compound	space group	method	calculated direct–fundamental quasiparticle gap difference (G₀W₀, electron–hole interaction neglected) [eV]
trigonal barium metaniobate	P-31m, #162	G0W0 from r²SCAN	0.27
trigonal Na6SeS5	P31m, #157	G0W0 from r²SCAN	0.92
Ca2CdO3	C2/m	G0W0 from r²SCAN	0.27
orthorhombic silver magnesium gallium selenide (AgMg2GaSe4)	Pmn21, #31	G0W0 from r²SCAN	0.00
In3AlO6	R-3	G0W0 from r²SCAN	0.15
orthorhombic Ga2MgSiP4	Pmn21, #31	G0W0 from r²SCAN	0.00
monoclinic GaCdMgLiO4	P2/m, #10	G0W0 from r²SCAN	0.25
tetragonal Ga2ZnSiP4	I-42m, #121	G0W0 from r²SCAN	0.00
monoclinic potassium tetrachlorostannate(II)	Cc, #9	G0W0 from r²SCAN	0.05